Calculations on a substitutional chromium impurity at the gallium site (CrGa) in beta-Ga₂O₃ (charge 0, spin 3/2, on the Ga site with 6 O at a mean 2.00 Å, about Cs symmetry, nucleus: Cr with 6 O at 1.96 to 2.04 Å, part of the defect and with the most spin) with PBEsol on HSE06 geometries (remark: not checked against measurements; the sign means little, as η is near 1) yield a quadrupole coupling eQVzz/h of ⁵³Cr of 4.86 MHz.